Formula & Space group & System & Functional & Remark & Result \\
\hline
Mg$_2$Hf$_2$SnO$_8$ & C2/m & - & hybrid DFT (HSE06) & - & formation energy -2.88 eV/atom \\
Ag$_4$InSn$_2$Sb & I4/mmm & - & GAM & - & volume 27.5 Å³/atom \\
Ag$_4$Sn & R$\bar{3}$m & - & PET-OMat-S (machine-learned potential) & - & volume 19.6 Å³/atom \\
SrPtGa2Pb & I4mm & at 10 GPa & hybrid DFT (HSE06) & - & calculated band gap 0.00 eV \\
Pd2Ge3 & P63/mmc & - & hybrid DFT (HSE06) & - & lowest optical phonon at the zone centre (negative if imaginary) 30.13 cm⁻¹ \\
Mg$_3$Hg$_4$Se$_7$ & R3m & R3m order with 43% unlike pairs & DFT-PBEsol & - & formation energy -0.63 eV/atom \\
Gd$_3$Si$_7$ & Cmmm & - & hybrid DFT (HSE06) & - & net magnetic moment 2.11 μB/atom \\
Co$_2$PdNi$_6$ & C2/m & - & PBEsol+DMFT & - & calculated band gap 0.00 eV \\
Sr$_2$Ni$_3$O$_8$ & C2/m & - & PET-OMat-S+D3(BJ) (machine-learned potential) & - & bulk modulus 107 GPa \\
PdPbCl$_6$ & R$\bar{3}$m & - & PBEsol+DMFT & - & largest lasting moment of a d shell in the paramagnet 0.007 μB; largest instantaneous moment of a d shell 1.060 μB \\
MgY$_2$Te$_4$ & R$\bar{3}$m & - & r²SCAN+D3(BJ) & - & calculated smallest direct gap 2.259 eV \\
KSnTe$_2$ & I4/mcm & - & SevenNet-l3i5 (machine-learned potential) & without LO-TO splitting & highest zone-center phonon frequency 123 cm-1 \\